S2Se2Sn3TaTe4 [Pm]
functional: HSE06
remark: doubtful: it includes the strain energy of another functional's geometry
E_f: -0.33 eV atom⁻¹

Li2NbVSe4 [P-6m2], (11-20) surface, 8.6 Å film
functional: HSE06
remark: doubtful
calculated Eg: 0.45 eV

Nb4RhTi4 [I4/mmm], (110) surface, 13.6 Å thick film
functional: SG4
work function: 4.67 eV

AlCuGa4O8 [F-43m]
functional: HSE06
DOS within ~0.4 eV of EF: 0.033 states/eV per atom

CCr3 [Pnma], (001) surface, 8.9 Å thick film
functional: PBEsol
DOS within ~0.2 eV of EF: 0.844 states/eV per atom

Sr2Cu4GeAs3 [C222], Ca substituting for Sr, 1 in 6
functional: PBEsol
remark: doubtful: it relaxed to a cell whose proportions differ from the given one's by over 8%
ΔE_sub: 0.12 eV

O4ScV [Cmcm], substitutional tantalum impurity at the vanadium site, 1-in-6 replacement
functional: HSE06
a-axis lattice constant: 5.713 Å
length of lattice vector b: 8.524 Å
c: 6.538 Å
⟨dNN⟩ (dopant site, 4-fold coordination): 1.842 Å
relative change in volume per atom: 1.572 %

C4Cr2MoW [Pmm2], substitutional cobalt impurity at the chromium site (site 2 of 2), 1-in-8 replacement
functional: r2SCAN
DOS within ~0.4 eV of EF: 0.321 states/eV per atom

Al3Cu2NiScY2 [Amm2], neutral copper vacancy, relative to the pure elements, supercell of 36 atoms
functional: PBEsol
formation energy: 1.03 eV

Nb2Ni9Ti4 [Cm]
functional: PET-OMat-S (machine-learned potential)
bulk modulus B: 168 GPa

SrPbTi2O6 [P-1], neutral Ti vacancy (site 1 of 2), 40-atom cell
functional: DSH
remark: doubtful: the moment doesn't fit the electron count, so bands are partly filled on this k-mesh
calculated maximum bandgap in the neighbourhood of the Fermi energy: 2.527 eV
calculated electronic gap between occupied and empty levels: 0.000 eV
total magnetization of the cell: 1 μ_B
maximum local spin moment: 0.929 μ_B
observed: Pb0.5Sr0.5TiO3 (alloy): optical gap = 3.55 eV (film)

AlGaSe4Sr [P4/nbm]
functional: BEEF-vdW
calculated Eg: 1.91 eV

FeIr6Pt [P4/mmm], Ag substituting for Ir (next to 2 Fe, 8 Ir and 2 Pt), 1 in 24
functional: PBEsol+DMFT
maximum dynamically screened moment of a d shell in the paramagnetic state: 1.481 μ_B
max. instantaneous d moment: 2.301 μ_B

pilsenite (Bi4Te3), substitutional beryllium impurity at the bismuth site (3-fold site), 1-in-16 replacement
functional: r2SCAN
calculated electronic gap between occupied and empty levels: 0.000 eV

Ge2Ni2RhSc3Si [Amm2]
functional: PBEsol
reflectance (589 nm): 46.27 %
RI at 589 nm: 3.345
extinction coefficient k at 589 nm: 2.454
RI at 193 nm: 1.629
extinction coefficient k at 193 nm: 2.042

Mo5Sc [Cmmm], neutral scandium vacancy, 36-atom simulation cell
functional: r²SCAN+SOC
DOS within ~0.4 eV of EF: 0.726 states/eV per atom